First-principles data

1. Al$_2$NP (No. 156), Se on the P site (Se$_{P}$), 11.1% Se: optB86b-vdW calculated gap between the highest occupied and lowest unoccupied levels 0.000 eV
2. fluorite-type CoSi$_2$ (111), 15.3 Å film: PBEsol work function Φ 5.13 eV; vs measured: CoSi2 (Fm-3m): work function = 4.4 eV (approximate mid-value of reported values)
3. BaPtSi3 (I4mm), (100) surface, 4.4 Å film: AM05 (remark: doubtful: it includes the strain energy of another functional's geometry) E$_{surf}$ 1.01 J m⁻²
4. ε-Cu3Sn (Pmmn), (100) surface, 6.4 Å film: r2SCAN work function Φ 4.66 eV
5. Co$_2$LaGe (No. 166): LDA ΔE$_f$ -0.43 eV atom⁻¹
6. Pd$_3$AgCo$_4$ (No. 166): MACE-MPA-0 (machine-learned potential) C$_{44}$ 65.39 GPa, maximum zone-centre phonon frequency ω$_{max}$ of the modelled cell 241.9 cm^-1, formation energy referenced to the R$\bar{3}$m phases of CoAg and CoPd 18.13 meV atom⁻¹, Poisson's ratio (Voigt–Reuss–Hill average) 0.311, polycrystalline longitudinal sound velocity 5.072 km s⁻¹, transverse wave speed c$_T$ in a polycrystalline solid 2.658 km s⁻¹
7. Sn$_6$CuAu$_5$ (No. 12), Cd on the Au site (Cd$_{Au}$) (site 1 of 3), 1 in 15: PBEsol lattice parameter a 13.18 angstrom, cell parameter along the b axis 4.323 angstrom, lattice parameter c 9.238 angstrom, average bond length at the dopant site (8 nearest neighbors) 2.881 angstrom, relative change in volume per atom 0.859 %
8. SnAlN$_2$H (No. 187), neutral antisite Sn on the Al sublattice (Sn$_{Al}$), 30-atom cell: PBEsol mean outward relaxation of the nearest neighbours around the defect 0.148 angstrom, maximum host-atom displacement 0.152 angstrom